Calculated properties

ZnTeO4, sheet, on the lattice of ZnWO4 / HSE06@PBE / theoretical band gap 3.65 eV